First-principles data

r²SCAN-D4//ωB97X-D3(BJ) run on gas-phase protolysis ScCp2Cl + HCl → ScCpCl2 + CpH (remark: the same calculation in ωB97M-V missed its lab check on activation energies; the saddle lies below the separated products) finished: activation enthalpy ΔH‡ at 298 K for the singlet pathway from isolated reactants = -17.5 kJ/mol
DFT-r2SCAN run on amorphous multicomponent oxide with In, Ga and Zn cations in a mole ratio of 4:1:1, O atom (bonded to 3 In and 1 Zn at 2.02 to 2.25 Å), pristine, quenched model 5 (remark: such values missed their lab check; a learned potential made the glass) finished: oxygen-17 quadrupolar coupling C_Q = -1.63 MHz, electric field gradient asymmetry parameter = 0.69
DFT-r2SCAN run on extra tin atom in organosilicate glass (SiCOH) with one methyl group per three Si, charge +1 e, most stable site in each amorphous cell, cell-averaged (remark: the glass is a bond-switching model) finished: Bader charge of Sn = 0.85 e, total spin magnetic moment = 1 μ_B
HSE06 on r²SCAN geometries run on amorphous multicomponent oxide with In, Ga and Zn cations in a mole ratio of 2:1:3, O atom (bonded to 1 In, 1 Ga and 1 Zn; 2.83 Å from the defect) at an O vacancy holding two H (charge +2; as one H on metal and a hydroxyl; the missing O was bonded to 2 In and 2 Zn; nearest metals In at 2.1 Å, In at 2.2 Å, Zn at 2.6 Å, Zn at 3.1 Å and Zn at 3.2 Å) (remark: such values missed their lab check; a learned potential made the glass) finished: oxygen-17 quadrupolar coupling C_Q = 5.27 MHz
DFT-r2SCAN run on amorphous indium zinc oxide with an atomic In:Zn ratio of 1:3, In atom (bonded to 6 O; 3.95 Å from the defect) at interstitial H (charge -1; as H on metal; nearest metals Zn at 1.6 Å, Zn at 1.7 Å, Zn at 2.0 Å, Zn at 2.6 Å and Zn at 3.4 Å) (remark: not checked against measurements; a learned potential made the glass; usually not the lowest form at this charge; without the cell's charged background, about 0.2 eV higher per unit of positive charge; with the core hole its sign may differ) finished: In 1s XPS binding energy shift (initial-state approximation) referenced to the mean of all In sites in the defect-free film = -0.19 eV, In 1s binding energy shift in the initial-state approximation, relative to the same atom without the defect = -0.01 eV
PBEsol on r²SCAN+rVV10 geometries run on short-circuited Pt(001)/BaTiO3(001)/Pt(001) capacitor with a tetragonal P4mm film, 17 cation planes thick, ending in BaO, fcc Pt strained to fit the film, abrupt single-domain model, with Sr in place of all the outermost cations at its top interface, at the bottom electrode (remark: the same calculation in r2SCAN+rVV10 missed its lab check; includes any change in the interface's bonding) finished: Φn(P away from electrode) − Φn(P toward electrode) = -0.42 eV
rev-vdW-DF2 run on reaction Ir(MeCp)(cod)* → Ir(cod)* + (MeCp)* on Ir(111) precovered with 7.4 O per nm², 1.61 nm² cell, cod: 1,5-cyclooctadiene (remark: this method missed its lab check on clean surfaces' barriers; DFT didn't follow the whole path; it binds differently on the clean surface; the clean surface's value is doubtful) finished: ΔEa,app (covered − clean), with gas-phase reference states = 0.54 eV
HSE06 ΔSCF on r²SCAN geometries run on amorphous In-Ga-Zn oxide (In:Ga:Zn = 5:1:6), hydroxyl's O at interstitial H (charge +1) (remark: a learned potential made the glass; without the cell's charged background, about 0.2 eV higher per unit of positive charge; some sites aren't minima in HSE06; some sites include a lasting rearrangement of the glass) finished: avg. ΔBE(O 1s) (30 sites, vs. mean O BE of the defect-free film) = 1.59 eV, lowest O 1s core-level shift among 30 sites, relative to the mean O 1s binding energy of the defect-free film = 0.83 eV, O 1s BE shift vs. the defect-free film's O mean (highest of 30 sites) = 2.14 eV, ΔEB(O 1s) averaged over the 11 sites with a first coordination shell of 2 In and 1 Zn, measured from the mean O value in the film without defects = 1.54 eV, O 1s BE shift vs. the defect-free film's O mean (average of the 7 sites with 3 In as bonded neighbors) = 1.60 eV, ΔEB(O 1s) averaged over the 8 sites with a first coordination shell of 1 In and 2 Zn, measured from the mean O value in the film without defects = 1.60 eV
HSE06 + a hydrogenic model with r²SCAN's band mass run on zinc-blende cadmium(II) telluride, point defect Ag_i (remark: a lower state may be missing; spin-orbit coupling matters here, and is left out; less sure for a partly filled d or f shell; this method missed its lab check) finished: E(+/0) - E_VBM = 1.56 eV, E_CBM - E(+/0) = 0.01 eV
r²SCAN+rVV10 run on polar orthorhombic (Pca21) ZrO2 with N on 1.56% of the anion sites and F on 1.56% of the anion sites, Zr32O62NF cell at zero stress, coherent polarization reversal via the tetragonal structure finished: mean anion shift relative to the cation sublattice = 0.569 angstrom, anion effective charge Z_eff averaged over its displacement = -1.94 e
HISS run on V_As near the HfO2/GaAs(001) interface (Ga-terminated GaAs), GaAs side of interface 1 (upper cation-terminated (001) face, against HfO2), 1.8 Å deep, coordinated by 4 Ga (remark: one site in one model; shallow levels aren't counted; the defect moves or rebonds away from this site) finished: stable charge state q at EF = EV (GaAs) = 3 e, stable charge state for the Fermi level at the GaAs conduction band minimum = -3 e
DFT-r2SCAN run on polar orthorhombic (Pca21) HfO2 with Ce on 12.5% of the cation sites, (001) layer strained biaxially by -2%, random alloy modelled by a single Hf28Ce4O64 SQS, no domain walls, long axis as 1 and polarization direction as 3, fluorite taken as the nonpolar reference (remark: not checked against measurements) finished: elastic constant C44 = 94 GPa, elastic constant C55 = 93 GPa, elastic constant C66 = 137 GPa